DFT-LDA gives CH₄N₂Se (P4̄2₁m, no. 113) (+2% biaxial strain parallel to (001)) (remark: doubtful: the result may have an error that comes from the set-up or the analysis) a mean electron mass of 2.01 m_e.
DFT (PBEsol) gives LuAgOSe (P4/nmm, no. 129) a shear modulus (Hill average) of 38.25 GPa, a Young's modulus (Hill average) of 100.5 GPa, an elastic constant C11 of 164.9 GPa, an elastic constant C12 of 81.59 GPa and an elastic constant C13 of 55.67 GPa.
DFT (PBEsol) gives RhNi₆Au (P4/mmm, no. 123) a volume of 11.7 Å³/atom.
rSCAN gives IrAl₂BiO₈ (Cmmm, no. 65) (at the lattice parameters of IrIn₂BiO₈) a net moment of 0.17 μB/atom.
DFT (PBEsol) predicts that Sc₆AlGaO₂ (Fmmm, no. 69) (uniaxially strained by -1% along [010]) has a density of states within about 0.2 eV of the Fermi level of 0.567 states/eV per atom, an energy relative to the unstrained cell of 1.037 meV/atom and a uniaxial stress, positive in tension of -2.067 GPa.
optPBE-vdW predicts that Np₂Rh₂In (P4/mbm, no. 127) has an energy of formation of -0.35 eV/atom.
HSE12 predicts that MgGeP2 (I-42d) (+2% biaxial strain in the (001) plane) has a computed band gap of 2.15 eV. In the lab, unstrained MgGeP2 (sphalerite, F-43m) shows a band gap of 2.0 eV.
PBEsol+DMFT gives LiTiSe₂ (R3̄m, no. 166) (at the lattice parameters of LiCrSe₂) a largest lasting moment of a d shell in the paramagnet of 0.497 μB, a largest instantaneous moment of a d shell of 1.549 μB and a mass enhancement of the quasiparticles of 1.565.